## gas-phase reaction RhH(CO)4 → Rh(CO)4 + H
CCSD(T)//PBE0-D3(BJ) results
remark: not checked against measurements
298 K enthalpy of reaction: 296.3 kJ mol⁻¹

## gas-phase reaction La(NMe2)3 + NH3 → La(NH2)(NMe2)2 + HNMe2
PBE0-D3(BJ) results
remark: not checked against measurements
molar enthalpy of reaction, Δ_rH_m, at 298 K: 4.6 kJ mol⁻¹
entropy of reaction, ΔS_rxn (T = 298 K, P = 1 bar): 27 J/(mol K)

## the gas-phase reaction Ga(OEt)3 → Ga(OH)(OEt)2 + C2H4
PBE0-D3(BJ) results
remark: not checked against measurements
molar enthalpy of reaction, Δ_rH_m, at 298 K: 64.8 kJ mol⁻¹
entropy of reaction, ΔS_rxn (T = 298 K, P = 1 bar): 171 J/(mol K)

## homogeneous gas reaction in which Co(CH2CHCH2)(CO)3 and Al(CH3)2Cl swap ligands to yield CoCl(CO)3 and Al(CH2CHCH2)(CH3)2
PBE0-D3(BJ)//ωB97X-D3(BJ) results
remark: not checked against measurements
H(products) − H(reactants) at 298 K: 88.8 kJ mol⁻¹

## gas-phase reaction Al(N(CH3)2)I2 → Al(N(CH3)2)I + I
r2SCAN-D4//PBE0-D3(BJ) results
remark: not checked against measurements
298 K enthalpy of reaction: 327.6 kJ mol⁻¹

## gas-phase reaction TiCp(NMe2)3 + SiH4 → TiCpH(NMe2)2 + SiH3(NMe2)
PBE0-D3(BJ) results
remark: not checked against measurements
molar enthalpy of reaction, Δ_rH_m, at 298 K: 33.1 kJ mol⁻¹
entropy of reaction, ΔS_rxn (T = 298 K, P = 1 bar): 35 J/(mol K)

## gas-phase oxidative addition of HCl to IrCl(CO)3 to form IrHCl2(CO)3
PW6B95-D3(BJ)//ωB97X-D3(BJ) results
remark: the same calculation in ωB97M-V missed its lab check on transition metals' reaction enthalpies; the path may end in a higher isomer of the product
H(products) − H(reactants) at 298 K: -11.3 kJ mol⁻¹

## the gas-phase abstraction SiHCl3 + NH2 → SiCl3 + NH3
ωB97M-V//ωB97X-D3(BJ) results
H(products) − H(reactants) at 298 K: -58.8 kJ mol⁻¹
reaction free energy ΔG at 100 °C and 1 bar: -60.0 kJ mol⁻¹
reaction free energy ΔG at 200 °C and 1 bar: -60.2 kJ mol⁻¹
reaction free energy ΔG at 300 °C and 1 bar: -60.3 kJ mol⁻¹
reaction free energy ΔG at 400 °C and 1 bar: -60.3 kJ mol⁻¹

## gas-phase reaction CH3N(CH3)CH2CH2NCH2 → HN(CH3)2 + CH2CHNCH2
CCSD(T)//PBE0-D3(BJ) results
remark: not checked against measurements
298 K enthalpy of reaction: 63.1 kJ mol⁻¹

## gas-phase reaction GaBr3 + NH3 → GaBr2(NH2) + HBr
PBE0-D3(BJ) results
remark: not checked against measurements
molar enthalpy of reaction, Δ_rH_m, at 298 K: 74.1 kJ mol⁻¹
entropy of reaction, ΔS_rxn (T = 298 K, P = 1 bar): 11 J/(mol K)

## the gas-phase reaction SbF3 + NH3 → SbF2(NH2) + HF
PBE0-D3(BJ) results
remark: not checked against measurements
molar enthalpy of reaction, Δ_rH_m, at 298 K: 55.4 kJ mol⁻¹
entropy of reaction, ΔS_rxn (T = 298 K, P = 1 bar): 11 J/(mol K)

## gas-phase protolysis Al(CH3CH(CH3)O)(CH3)2 + HCOOH → Al(CH3CH(CH3)O)(HCOO)(CH3) + CH4
r2SCAN-D4//ωB97X-D3(BJ) results
H(products) − H(reactants) at 298 K: -208.7 kJ mol⁻¹

## gas-phase reaction InCl2(NHEt) → InCl2(NH2) + C2H4
ωB97M-V//PBE0-D3(BJ) results
remark: not checked against measurements
molar enthalpy of reaction, Δ_rH_m, at 298 K: 64.3 kJ mol⁻¹
ΔG_r at 298 K and 1 bar: 17 kJ mol⁻¹
ΔG_r at 500 K and 1 bar: -17 kJ mol⁻¹
ΔG_r at 700 K and 1 bar: -52 kJ mol⁻¹

## gas-phase conversion of SiHCl3 to SiHCl2I via protonolysis by HI with release of HCl
PBE0-D3(BJ)//ωB97X-D3(BJ) results
H(products) − H(reactants) at 298 K: 15.3 kJ mol⁻¹

## gas-phase ligand exchange Pt(CH3)2(cod) + Si2H6 → PtH(CH3)(cod) + CH3SiH2SiH3, cod: 1,5-cyclooctadiene
ωB97M-V//ωB97X-D3(BJ) results
remark: not checked against measurements
H(products) − H(reactants) at 298 K: -35.7 kJ mol⁻¹
reaction free energy ΔG at 100 °C and 1 bar: -45.7 kJ mol⁻¹
reaction free energy ΔG at 200 °C and 1 bar: -48.2 kJ mol⁻¹
reaction free energy ΔG at 300 °C and 1 bar: -50.7 kJ mol⁻¹
reaction free energy ΔG at 400 °C and 1 bar: -53.2 kJ mol⁻¹

## the gas-phase reaction In(NEtMe)3 → InH(NEtMe)2 + MeN=CHMe
ωB97M-V//PBE0-D3(BJ) results
remark: not checked against measurements
molar enthalpy of reaction, Δ_rH_m, at 298 K: 67.2 kJ mol⁻¹
ΔG_r at 298 K and 1 bar: 12 kJ mol⁻¹
ΔG_r at 500 K and 1 bar: -28 kJ mol⁻¹
ΔG_r at 700 K and 1 bar: -68 kJ mol⁻¹

## the gas-phase reaction Ti(tBu)4 → TiH(tBu)3 + Me2C=CH2
ωB97M-V//PBE0-D3(BJ) results
remark: not checked against measurements
molar enthalpy of reaction, Δ_rH_m, at 298 K: 92.5 kJ mol⁻¹
ΔG_r at 298 K and 1 bar: 28 kJ mol⁻¹
ΔG_r at 500 K and 1 bar: -14 kJ mol⁻¹
ΔG_r at 700 K and 1 bar: -54 kJ mol⁻¹

## gas-phase reaction Si(OCH3)3(CH2CH2CH3) + Si(CH3)(OSiH3)3 → Si(CH3)(OCH3)2(CH2CH2CH3) + Si(OCH3)(OSiH3)3, second reactant: a molecular model of a methyl; surface modeled: a low-k organosilicate
PBE0-D3(BJ)//ωB97X-D3(BJ) results
remark: not checked against measurements
H(products) − H(reactants) at 298 K: 5.7 kJ mol⁻¹

## homogeneous gas reaction in which MoF6 and Al(CH3)3 swap ligands to yield Mo(CH3)F5 and Al(CH3)2F
CCSD(T)//ωB97X-D3(BJ) results
remark: not checked against measurements
H(products) − H(reactants) at 298 K: -91.8 kJ mol⁻¹

## gas-phase reaction Ru(chd)(CO)2 + SiH3OH → RuH(OSiH3)(chd)(CO)2, second reactant: a molecular model of a lone silanol, in its smallest model; surface modeled: silica; chd: 1,3-cyclohexadiene
ωB97M-V//ωB97X-D3(BJ) results
remark: not checked against measurements; the path may end in a higher isomer of the product
H(products) − H(reactants) at 298 K: -20.5 kJ mol⁻¹
reaction free energy ΔG at 100 °C and 1 bar: 47.2 kJ mol⁻¹
reaction free energy ΔG at 200 °C and 1 bar: 65.7 kJ mol⁻¹
reaction free energy ΔG at 300 °C and 1 bar: 84.1 kJ mol⁻¹
reaction free energy ΔG at 400 °C and 1 bar: 102.4 kJ mol⁻¹

## gas-phase reaction CH3CH2OH + SiCl(OSiH3)3 → HCl + Si(OSiH3)3(OCH2CH3), second reactant: a molecular model of a chloride; surface modeled: silica
PBE0-D3(BJ)//ωB97X-D3(BJ) results
remark: not checked against measurements
H(products) − H(reactants) at 298 K: -15.3 kJ mol⁻¹

## the gas-phase ligand exchange ZrCl4 + Al(C2H5)3 → Zr(C2H5)Cl3 + Al(C2H5)2Cl
PBE0-D3(BJ)//ωB97X-D3(BJ) results
remark: not checked against measurements
H(products) − H(reactants) at 298 K: 6.1 kJ mol⁻¹

## gas-phase reaction Al(CH3CH(CH3)O)(C2H5)2 → Al(C2H5)2 + CH3CH(CH3)O
optB88-vdW//PBE0-D3(BJ) results
remark: not checked against measurements
298 K enthalpy of reaction: 466.7 kJ mol⁻¹

## the gas-phase ligand exchange ScCl3 + BH3 → ScHCl2 + BH2Cl
PBE0-D3(BJ)//ωB97X-D3(BJ) results
remark: not checked against measurements
H(products) − H(reactants) at 298 K: 119.2 kJ mol⁻¹

## gas-phase reaction ZrBr4 + NH3 → ZrBr3(NH2) + HBr
ωB97M(2)//PBE0-D3(BJ) results
remark: not checked against measurements
molar enthalpy of reaction, Δ_rH_m, at 298 K: 81.1 kJ mol⁻¹

## vapor-phase SiCl2 insertion into a bond of Al(CH3)3 producing Al(SiCl2CH3)(CH3)2
PW6B95-D3(BJ)//ωB97X-D3(BJ) results
H(products) − H(reactants) at 298 K: -153.3 kJ mol⁻¹

## gas-phase reaction EtCpH → cyclo[C(CH2)CH2CHCHCH] + CH3, EtCpH: 1-ethylcyclopentadiene
CCSD(T)//PBE0-D3(BJ) results
298 K enthalpy of reaction: 290.7 kJ mol⁻¹

## gas-phase reaction Nb(CH3)3Cl2 → Nb(CH3)2Cl2 + CH3
r2SCAN+rVV10//PBE0-D3(BJ) results
remark: not checked against measurements
298 K enthalpy of reaction: 191.5 kJ mol⁻¹

## gas-phase oxidative addition of Si2H6 to Pt(CH2CHCH2)2 to form Pt(CH2CHCH2)2(SiH3)2
PW6B95-D3(BJ)//ωB97X-D3(BJ) results
remark: the same calculation in ωB97M-V missed its lab check on transition metals' reaction enthalpies
H(products) − H(reactants) at 298 K: -64.3 kJ mol⁻¹

## homogeneous gas reaction in which MoO2Br2 and AlH3 swap ligands to yield MoH(O)2Br and AlH2Br
r2SCAN-D4//ωB97X-D3(BJ) results
remark: not checked against measurements
H(products) − H(reactants) at 298 K: -20.4 kJ mol⁻¹

## the gas-phase protolysis SiHCl3 + (CH3)2NNH2 → SiHCl2NHN(CH3)2 + HCl
PW6B95-D3(BJ)//ωB97X-D3(BJ) results
H(products) − H(reactants) at 298 K: 16.6 kJ mol⁻¹

## gas-phase abstraction Ru(Me-amd)2(CO)2 + H → Ru(CH3NC(CH2)NCH3)(Me-amd)(CO)2 + H2, Me-amd: N,N'-dimethylacetamidinate
ωB97M-V//ωB97X-D3(BJ) results
remark: this method missed its lab check on transition metals' reaction enthalpies
H(products) − H(reactants) at 298 K: -29.9 kJ mol⁻¹
reaction free energy ΔG at 100 °C and 1 bar: -33.9 kJ mol⁻¹
reaction free energy ΔG at 200 °C and 1 bar: -35.7 kJ mol⁻¹
reaction free energy ΔG at 300 °C and 1 bar: -37.7 kJ mol⁻¹
reaction free energy ΔG at 400 °C and 1 bar: -39.9 kJ mol⁻¹